Simulation summary

CaLaPbSn5 (Pmmm), 2 + 2 superlattice / DFT (PBEsol) / La–neighbour distance averaged over the 12 closest atoms: 3.369 Å